Co substituting for Si at the (011) twin boundary in C54 TiSi2, 3.53 solute atoms per nm², with a the shortest axis and c the longest / LDA + Landauer transport (remark: the same calculation in r2SCAN missed its lab check on pure metals' clean boundaries; what a magnetic solute adds depends strongly on the functional; the functionals differ on the solute's moment; may not be converged; its magnetic state is unsure) / specific resistance added to the clean boundary's 1.15 fΩ m² / specific resistance 1.94 fΩ m² / mean electron reflection probability 54.2 % / Landauer conductance per area 0.2795 ×10¹⁵ S/m²